Simulation summary

1. dissociative electron attachment to gas-phase CuF(NH<sub>2</sub>) producing CuF⁻ and NH<sub>2</sub>: r2SCAN-D4//ωB97X-D3(BJ) (remark: not checked against measurements; the double hybrid and the other functionals disagree) thermochemical threshold energy at 0 K 1.58 eV
2. AsH<sub>3</sub>⁺ + Al + 2e⁻ fragmentation channel of gas-phase Al(AsH<sub>3</sub>) under electron ionization: B2GP-PLYP-D3(BJ)//ωB97X-D3(BJ) (remark: not checked against measurements) thermochemical threshold energy at 0 K 9.89 eV
3. gas-phase dissociative electron attachment e⁻ + As(OEt)3 → As(OEt)2⁻ + OEt: B2GP-PLYP-D3(BJ)//ωB97X-D3(BJ) (remark: not checked against measurements; a structure keeps a stray imaginary mode) thermochemical threshold energy at 0 K 2.42 eV
4. gas-phase ion-pair formation e⁻ + Ge(allyl)Cl3 → Ge(allyl)Cl2⁺ + Cl⁻ + e⁻: B2GP-PLYP-D3(BJ)//ωB97X-D3(BJ) (remark: not checked against measurements) thermochemical threshold energy at 0 K 7.92 eV
5. the gas-phase dissociative ionization e⁻ + Mo(MeCp)(CO)2 → Mo(MeCp)(CO)⁺ + CO + 2 e⁻: ωB97M-V//ωB97X-D3(BJ) (remark: not checked against measurements) thermochemical threshold energy at 0 K 8.16 eV
6. gas-phase ion-pair formation e⁻ + Ta(NMe2) → Ta⁺ + NMe2⁻ + e⁻: ωB97M-V//ωB97X-D3(BJ) (remark: not checked against measurements; an atom's spin-orbit lowering may be too small) thermochemical threshold energy at 0 K 10.65 eV
7. the gas-phase dissociative ionization e⁻ + SnOF2 → SnF2 + O⁺ + 2 e⁻: ωB97M-V//ωB97X-D3(BJ) (remark: not checked against measurements) thermochemical threshold energy at 0 K 15.59 eV
8. gas-phase dissociative ionization e⁻ + AsH2(NHtBu) → AsH(NHtBu) + H⁺ + 2 e⁻: ωB97M-V//ωB97X-D3(BJ) (remark: not checked against measurements) thermochemical threshold energy at 0 K 16.28 eV